DFT (r2SCAN) gives Ca2Ni3Ga (R-3m) a B_0 of 92 GPa. DFT (LDA) gives ordered MoTe₁.₇₅Se₀.₂₅ (Cm) (-3.6% biaxial strain parallel to (100), zero out-of-plane strain) (remark: doubtful) a CBM effective mass of 0.42 m0.